Calculated properties

the learned potential PET-MAD, at its own relaxed structure and not DFT's run on Ti3O4 in Cmcm finished: volume V after geometry optimisation with a machine-learned force field = 9.78 Å³ per atom, ML-potential energy of formation for structures optimised with the same potential = -3.017 eV per atom, ΔE_MLIP vs. competing phases (all phases MLIP-relaxed) = 75 meV atom⁻¹
the learned potential PET-MAD, at its own relaxed structure and not DFT's run on Th2NCl2 in P-3m1 finished: volume V after geometry optimisation with a machine-learned force field = 23.39 Å³ per atom, ML-potential energy of formation for structures optimised with the same potential = -2.025 eV per atom, ΔE_MLIP vs. competing phases (all phases MLIP-relaxed) = 91 meV atom⁻¹
the learned potential PET-MAD, at its own relaxed structure and not DFT's run on Na2Rh2Zn4P5 in I4/mmm finished: volume V after geometry optimisation with a machine-learned force field = 18.59 Å³ per atom, ML-potential energy of formation for structures optimised with the same potential = -0.487 eV per atom, ΔE_MLIP vs. competing phases (all phases MLIP-relaxed) = 93 meV atom⁻¹
the learned potential PET-OMat, at its own relaxed structure and not DFT's run on K8LaCo in P-3m1 finished: volume V after geometry optimisation with a machine-learned force field = 58.07 Å³ per atom, ML-potential energy of formation for structures optimised with the same potential = 0.022 eV per atom, ΔE_MLIP vs. competing phases (all phases MLIP-relaxed) = 48 meV atom⁻¹
the learned potential PET-OMATPES, at its own relaxed structure and not DFT's run on LaCrO2H in Pnma finished: volume V after geometry optimisation with a machine-learned force field = 11.76 Å³ per atom, ML-potential energy of formation for structures optimised with the same potential = -2.252 eV per atom, ΔE_MLIP vs. competing phases (all phases MLIP-relaxed) = 98 meV atom⁻¹
the learned potential PET-MAD, at its own relaxed structure and not DFT's run on La5Os2N9 in I4/mmm finished: volume V after geometry optimisation with a machine-learned force field = 14.32 Å³ per atom, ML-potential energy of formation for structures optimised with the same potential = -0.945 eV per atom, ΔE_MLIP vs. competing phases (all phases MLIP-relaxed) = 57 meV atom⁻¹
the learned potential PET-OMATPES, at its own relaxed structure and not DFT's run on La3Fe2Ti2O12 in R3 finished: volume V after geometry optimisation with a machine-learned force field = 12.67 Å³ per atom, ML-potential energy of formation for structures optimised with the same potential = -2.969 eV per atom, ΔE_MLIP vs. competing phases (all phases MLIP-relaxed) = 51 meV atom⁻¹
the learned potential PET-MAD, at its own relaxed structure and not DFT's run on SrTa2As2O9 in R32 finished: volume V after geometry optimisation with a machine-learned force field = 13.85 Å³ per atom, ML-potential energy of formation for structures optimised with the same potential = -2.469 eV per atom, ΔE_MLIP vs. competing phases (all phases MLIP-relaxed) = 103 meV atom⁻¹